Simulation summary

According to band alignment (HSE06, as a correction to r2SCAN), the (010) surface of HoTaO4 [C2/c] (remark: 4f levels left out) has a CBO with respect to cubic SiC (HSE06) of 1.37 eV, a hole barrier height Φ$_{h}$ from cubic-phase SiC (HSE06) of 2.12 eV and a lower of the HSE06 electron and hole injection barriers from cubic SiC at the lowest-energy surface of 1.37 eV.